{"compound": "Ta2W3CN4", "space_group": "P-6m2", "system": "-2% biaxial strain in the (11-20) plane", "method": "DFT (r2SCAN)", "density of states within about 0.2 eV of the Fermi energy [states/eV per atom]": 0.381, "mean in-plane stress (negative in compression) [GPa]": -16.25}
{"compound": "CoNi3Si4", "space_group": "Pm, #6", "method": "DFT-PBEsol", "density of states within about 0.2 eV of the Fermi energy [states/eV per atom]": 0.268}
{"compound": "Au4Ru", "space_group": "R-3m, #166", "system": "+0.75% equibiaxial strain in (0001)", "method": "DFT-PBE", "density of states within about 0.2 eV of the Fermi energy [states/eV per atom]": 0.668, "spin polarization near the Fermi level [%]": 1.10, "maximum atom-resolved spin moment [Bohr magnetons]": 0.940, "mean in-plane stress (negative in compression) [GPa]": 1.546}
{"compound": "AuMn2Ni4Pd", "space_group": "Pmmm, #47", "method": "DFT (r2SCAN)", "density of states within about 0.2 eV of the Fermi energy [states/eV per atom]": 0.521, "spin polarization near the Fermi level [%]": -47.28, "maximum atom-resolved spin moment [Bohr magnetons]": 3.812}
{"compound": "silver arsenide", "space_group": "Pm-3m, #221", "method": "DFT-PBE", "density of states within about 0.2 eV of the Fermi energy [states/eV per atom]": 0.333, "Hill-averaged shear modulus G_H [GPa]": 23.03, "isotropic Young's modulus in the Voigt–Reuss–Hill (VRH) scheme [GPa]": 63.51, "C11 [GPa]": 106.8, "C12 [GPa]": 77.71, "C44 [GPa]": 31.38}
{"compound": "TaW7", "space_group": "C2/m", "method": "DFT-PBEsol", "density of states within about 0.2 eV of the Fermi energy [states/eV per atom]": 0.389}
{"compound": "AlB2-type scandium diboride", "method": "DFT-PBE", "density of states within about 0.2 eV of the Fermi energy [states/eV per atom]": 0.311, "Fermi velocity averaged over the Fermi surface [10⁵ m/s]": 5.972, "direction-averaged Drude plasma frequency [eV]": 5.547, "in-plane Drude plasma frequency [eV]": 5.670, "bare c-axis plasma frequency ω_p,c [eV]": 5.291, "directionally averaged resistivity–mean free path product [10⁻¹⁶ Ω m²]": 9.992}
{"compound": "Ge2Pd2Sr", "space_group": "I4/mmm, #139", "system": "in the unit cell of SrNi2Ge2", "method": "rSCAN", "density of states within about 0.2 eV of the Fermi energy [states/eV per atom]": 0.554}
{"compound": "Pb2Rh3S2", "space_group": "R-3m, #166", "method": "DFT (r2SCAN)", "density of states within about 0.2 eV of the Fermi energy [states/eV per atom]": 0.512}
{"compound": "CaZn2", "space_group": "P6/mmm", "method": "DFT-PBE", "density of states within about 0.2 eV of the Fermi energy [states/eV per atom]": 0.671, "Fermi velocity averaged over the Fermi surface [10⁵ m/s]": 5.889}
{"compound": "C5HfW4", "space_group": "R-3m, #166", "system": "in the unit cell of HfTa4C5", "method": "DFT-PBEsol", "remark": "doubtful", "density of states within about 0.2 eV of the Fermi energy [states/eV per atom]": 0.427}
{"compound": "TlSe", "space_group": "P63/mmc", "system": "started as NiAs type", "method": "DFT-PBE", "density of states within about 0.2 eV of the Fermi energy [states/eV per atom]": 0.359, "E − E(I4/mcm) [meV atom⁻¹]": 39.35}
{"compound": "FeCo7", "space_group": "P4/mmm", "system": "-1.5% uniaxial strain along [100]", "method": "DFT (LDA)", "density of states within about 0.2 eV of the Fermi energy [states/eV per atom]": 1.265, "spin polarization near the Fermi level [%]": -47.48, "maximum atom-resolved spin moment [Bohr magnetons]": 2.357}
{"compound": "ordered Si0.5Sn0.5", "space_group": "Cm, #8", "system": "[010] axis strained uniaxially by -1%", "method": "DFT-PBEsol", "density of states within about 0.2 eV of the Fermi energy [states/eV per atom]": 0.083, "strain energy [meV atom⁻¹]": 0.815, "tension-positive uniaxial stress [GPa]": -0.927}
{"compound": "Sn2Si3C4Ge", "space_group": "Cm", "method": "r2SCAN+rVV10", "remark": "doubtful: the k-mesh, or the interpolation on it, may be too coarse", "density of states within about 0.2 eV of the Fermi energy [states/eV per atom]": 0.098}
{"compound": "ordered Ta0.5Nb0.5C", "space_group": "P-6m2, #187", "method": "DFT-PBE", "density of states within about 0.2 eV of the Fermi energy [states/eV per atom]": 0.460, "Fermi velocity averaged over the Fermi surface [10⁵ m/s]": 5.775}
{"compound": "AuC2O6Ru", "space_group": "R-3, #148", "method": "DFT-PBE", "density of states within about 0.2 eV of the Fermi energy [states/eV per atom]": 0.465, "spin polarization near the Fermi level [%]": -81.65, "maximum atom-resolved spin moment [Bohr magnetons]": 0.482}
{"compound": "TiAgCu2", "space_group": "Fm-3m", "method": "LDA (VWN)", "density of states within about 0.2 eV of the Fermi energy [states/eV per atom]": 0.806, "Fermi velocity averaged over the Fermi surface [10⁵ m/s]": 3.247}
{"compound": "NbO6PbTi2", "space_group": "P4/mmm, #123", "method": "DFT-PBE", "remark": "doubtful", "density of states within about 0.2 eV of the Fermi energy [states/eV per atom]": 0.456, "spin polarization near the Fermi level [%]": 63.53, "maximum atom-resolved spin moment [Bohr magnetons]": 1.570}
{"compound": "Ti2CN", "space_group": "P4/mmm", "method": "DFT-PBEsol", "density of states within about 0.2 eV of the Fermi energy [states/eV per atom]": 0.305, "Fermi velocity averaged over the Fermi surface [10⁵ m/s]": 6.111}
{"compound": "PdVGeSi", "space_group": "Pm", "system": "on the lattice of PdNiGeSi", "method": "RPBE", "density of states within about 0.2 eV of the Fermi energy [states/eV per atom]": 0.593}
{"compound": "Br3La3Mn", "space_group": "Pm-3m, #221", "method": "DFT-PBEsol", "remark": "not the ground state", "density of states within about 0.2 eV of the Fermi energy [states/eV per atom]": 1.018, "spin polarization near the Fermi level [%]": -0.65, "maximum atom-resolved spin moment [Bohr magnetons]": 3.799}
{"compound": "VSn2S6", "space_group": "P-3m1", "method": "rev-vdW-DF2", "density of states within about 0.2 eV of the Fermi energy [states/eV per atom]": 0.329, "spin polarization near the Fermi level [%]": 84.34, "maximum atom-resolved spin moment [Bohr magnetons]": 1.148}
{"compound": "PPdPt", "space_group": "P-62m, #189", "method": "DFT-PBEsol", "density of states within about 0.2 eV of the Fermi energy [states/eV per atom]": 0.574}
{"compound": "HfMo", "space_group": "Cmmm, #65", "method": "DFT-PBEsol", "density of states within about 0.2 eV of the Fermi energy [states/eV per atom]": 1.079, "Fermi velocity averaged over the Fermi surface [10⁵ m/s]": 5.257}
{"compound": "MnP-type CrP", "space_group": "Pnma", "system": "+0.75% biaxial strain in the (001) plane", "method": "DFT-PBEsol", "density of states within about 0.2 eV of the Fermi energy [states/eV per atom]": 0.818, "strain energy [meV atom⁻¹]": 1.544, "mean in-plane stress (negative in compression) [GPa]": 2.977}
{"compound": "AlMoTaW5", "space_group": "R3m, #160", "method": "DFT (r2SCAN)", "density of states within about 0.2 eV of the Fermi energy [states/eV per atom]": 0.621}
{"compound": "InNi2Sb", "space_group": "P21, #4", "system": "at 12 gigapascals", "method": "DFT-PBEsol", "density of states within about 0.2 eV of the Fermi energy [states/eV per atom]": 0.405}
{"compound": "CNTaTi", "space_group": "R3m, #160", "method": "SCAN", "density of states within about 0.2 eV of the Fermi energy [states/eV per atom]": 0.315, "Fermi velocity averaged over the Fermi surface [10⁵ m/s]": 7.042}
{"compound": "Nb3Si4Zr", "space_group": "Pmmm, #47", "method": "rSCAN", "remark": "doubtful", "density of states within about 0.2 eV of the Fermi energy [states/eV per atom]": 0.457}
{"compound": "Al2CoRu", "space_group": "P4/mmm, #123", "method": "optB86b-vdW", "density of states within about 0.2 eV of the Fermi energy [states/eV per atom]": 0.575, "Fermi velocity averaged over the Fermi surface [10⁵ m/s]": 3.821}
{"compound": "CrLi3S4", "space_group": "P-43m, #215", "method": "BLYP", "density of states within about 0.2 eV of the Fermi energy [states/eV per atom]": 0.501, "spin polarization near the Fermi level [%]": 100, "Hill-averaged shear modulus G_H [GPa]": 5.97, "isotropic Young's modulus in the Voigt–Reuss–Hill (VRH) scheme [GPa]": 15.19, "C11 [GPa]": 27.77, "C12 [GPa]": 2.81}